Computed values

A15 Mo$_{3}$Ge by r2SCAN -> density 9.96 g/cm³, energy above competing phases -86 meV/atom, cohesive energy 5.34 eV/atom, states at Fermi level 0.46 per eV per atom; vs measured: density 9.7 g/cm³ (cubic)
trigonal MgBr$_{2}$ [P$\bar{3}$m1] by r2SCAN+rVV10 -> density 3.85 g/cm³, energy above competing phases -929 meV/atom, cohesive energy 3.30 eV/atom; vs measured: density 3.72 g/cm³ (given as specific gravity), cohesive energy 3.12 eV per atom (heats of formation)
monoclinic CoSbTe [P2$_{1}$/c] by r2SCAN -> density 8.16 g/cm³, energy above competing phases -20 meV/atom, cohesive energy 3.36 eV/atom, states at Fermi level 0.21 per eV per atom; vs measured: CoSbTe (marcasite type, Pnnm): density 8.11 g/cm³ (298 K, X-ray density)
tetragonal Mg$_{2}$CdN$_{2}$ [I4/mmm] by r2SCAN -> density 3.64 g/cm³, energy above competing phases 110 meV/atom, cohesive energy 3.32 eV/atom
monoclinic CaPtO$_{2}$ [C2/m] by r2SCAN -> density 8.33 g/cm³, energy above competing phases 110 meV/atom, cohesive energy 5.19 eV/atom
purple plague (AuAl$_{2}$) [Fm$\bar{3}$m] by r2SCAN -> density 7.68 g/cm³, energy above competing phases -183 meV/atom, cohesive energy 4.02 eV/atom, states at Fermi level 0.29 per eV per atom; vs measured: density 7.71 g/cm³ (fcc, X-ray density from lattice constant)
Zn2InNS2 [Imm2] by r2SCAN+rVV10 -> density 5.00 g/cm³, energy above competing phases 41 meV/atom, cohesive energy 3.49 eV/atom
K4TaNb3(BO3)8 [R-3], no spin by r2SCAN -> density 3.60 g/cm³, cohesive energy 6.41 eV/atom
Pt2ThSe4 [I41/a] by r2SCAN -> density 9.58 g/cm³, energy above competing phases 59 meV/atom, cohesive energy 4.95 eV/atom
tetragonal Nb$_{5}$Ni$_{4}$P$_{4}$ [I4/m] by r2SCAN+rVV10 -> density 7.95 g/cm³, energy above competing phases -49 meV/atom, cohesive energy 6.15 eV/atom, states at Fermi level 0.41 per eV per atom
monoclinic Li$_{3}$BaYMg$_{2}$Sb$_{4}$ [P2$_{1}$/m] by r2SCAN -> density 4.43 g/cm³, cohesive energy 3.17 eV/atom
hexagonal KCr$_{3}$S$_{3}$ [P6$_{3}$/m] by r2SCAN -> density 3.33 g/cm³, energy above competing phases 9 meV/atom, cohesive energy 3.86 eV/atom
rhombohedral Cu$_{15}$O$_{8}$ [R$\bar{3}$m] by r2SCAN -> density 6.14 g/cm³, energy above competing phases 51 meV/atom, cohesive energy 4.01 eV/atom, states at Fermi level 0.43 per eV per atom
trigonal CsNdSb$_{4}$O$_{12}$ [P$\bar{3}$1m] by r2SCAN -> density 5.47 g/cm³, energy above competing phases -18 meV/atom
Zn2Mo3O8 [P63mc] by r2SCAN -> density 6.36 g/cm³, energy above competing phases -31 meV/atom, cohesive energy 5.27 eV/atom
monoclinic LaCu$_{2}$O$_{4}$ [C2/m] by r2SCAN -> density 5.88 g/cm³, energy above competing phases 43 meV/atom, cohesive energy 5.11 eV/atom
rhombohedral Mg$_{3}$Ti$_{4}$N$_{7}$ [R3] by r2SCAN -> density 4.46 g/cm³, energy above competing phases 9 meV/atom, cohesive energy 5.71 eV/atom, states at Fermi level 0.16 per eV per atom
cubic La$_{3}$Ag$_{3}$Bi$_{4}$ [I$\bar{4}$3d] by r2SCAN+rVV10 -> density 9.44 g/cm³, energy above competing phases 38 meV/atom, cohesive energy 4.00 eV/atom
tetragonal NbMoGa$_{6}$ [P4/mmm] by PBEsol -> density 8.34 g/cm³, states at Fermi level 0.46 per eV per atom
orthorhombic CaMgSi$_{4}$ [Immm] by r2SCAN -> density 2.52 g/cm³, energy above competing phases 171 meV/atom, cohesive energy 3.84 eV/atom, states at Fermi level 0.28 per eV per atom
alpha-HgS by r2SCAN+rVV10 -> density 8.11 g/cm³, energy above competing phases -158 meV/atom, cohesive energy 2.15 eV/atom; vs measured: density 8.1 g/cm³ (alpha, 298 K); HgS (phase not stated): cohesive energy 398.3 kJ/mol, or 2.064 eV per atom (298 K)
Be15FeO16 [Cm] by r2SCAN+U -> density 3.22 g/cm³, energy above competing phases 65 meV/atom
hexagonal ScNb$_{3}$O$_{6}$ [P6$_{3}$22] by r2SCAN -> density 5.87 g/cm³, energy above competing phases -43 meV/atom, cohesive energy 6.96 eV/atom
cubic TiSe$_{3}$O$_{8}$ [Ia$\bar{3}$] by r2SCAN+rVV10 -> density 4.36 g/cm³, energy above competing phases 68 meV/atom, cohesive energy 4.36 eV/atom
monoclinic K$_{2}$Ti$_{4}$O$_{9}$ [C2/m] by r2SCAN+U -> density 3.43 g/cm³, energy above competing phases 1 meV/atom
Mg3GeN [Pm-3m] by r2SCAN -> density 3.48 g/cm³, energy above competing phases 100 meV/atom, cohesive energy 3.28 eV/atom, states at Fermi level 0.59 per eV per atom
tetragonal Na$_{2}$LaAlS$_{4}$ [I$\bar{4}$2m] by r2SCAN -> density 3.04 g/cm³, energy above competing phases 113 meV/atom, cohesive energy 4.35 eV/atom
Cr3Co2SiN [Fd-3m] by r2SCAN -> density 7.07 g/cm³, energy above competing phases 66 meV/atom, cohesive energy 4.56 eV/atom, states at Fermi level 0.28 per eV per atom
orthorhombic Ba3BiIr [Cmcm] by r2SCAN+rVV10 -> density 7.12 g/cm³, energy above competing phases 123 meV/atom, cohesive energy 3.99 eV/atom
Heusler Co$_{2}$TaAl by r2SCAN -> density 10.42 g/cm³, energy above competing phases -102 meV/atom, cohesive energy 5.75 eV/atom, states at Fermi level 0.19 per eV per atom
cubic TiO$_{2}$ [Pn$\bar{3}$m] by r2SCAN+rVV10 -> density 3.57 g/cm³, energy above competing phases 239 meV/atom, cohesive energy 6.68 eV/atom; vs measured: TiO2 (rutile, P42/mnm): density 4260 kg/m³ (298 K), cohesive energy 6.6 eV per atom
MgIn3N4 [P-43m] by r2SCAN+rVV10 -> density 5.93 g/cm³, energy above competing phases 196 meV/atom, cohesive energy 3.74 eV/atom, states at Fermi level 0.51 per eV per atom